Computed values

Compound  Space group  Method  Average Cu-site bond length (8 nearest neighbors) [Å]
AlCoCuTi  No. 216  r2SCAN  2.546